- Sr5Hf2N6 (#12): r²SCAN energy of formation -1.20 eV/atom
- SrMg5Zn12N12 (#162): HSEsol volume 11.1 Å³/atom
- KCuTe (#194): an optimally tuned hybrid (PBE-based) tuned share of exact exchange at short range 40.5 %, spread of the Wannier function that it's tuned on 3.11 Å²
- Cu3Zr8N12 (#166): r²SCAN (remark: the magnetic order is undecided) largest atomic moment 0.13 μB, magnetisation 0.03 T, size of the spin polarisation at Fermi level 75 %, lead of parallel spins over the best other order 4 meV per magnetic atom